Simulation summary

Crystal, Case, Functional, Remark, Quadrupole coupling C_Q of ⁶⁷Zn [MHz]
non-crystalline InGaZnO4, "Zn atom (bonded to 5 O at 1.95 to 2.42 Å), quenched sample no. 8, free of defects", HSE06 on r2SCAN geometries, such values missed their lab check; a learned potential made the glass, 31.1